r2SCAN meta-GGA run on LaMnSi3 (Fmm2) finished: a-axis lattice constant = 5.957 angstrom, b-axis lattice constant = 5.958 angstrom, lattice parameter c = 9.866 angstrom, crystal density = 5.276 g/cm^3, average nearest-neighbor distance = 2.434 angstrom, avg. distance from Mn to its 5 NNs = 2.297 angstrom